Simulation summary

Hf3ZrO8 (hafnium zirconium oxide) [Pnnn, #48] / r²SCAN / mass density 9.37 g/cm^3 / energy relative to competing phases 43 meV per atom / atomisation energy per atom 7.70 eV per atom
NbSe2I2 [C2/m, #12] / r²SCAN+D4 / mass density 5.43 g/cm^3 / energy relative to competing phases -25 meV per atom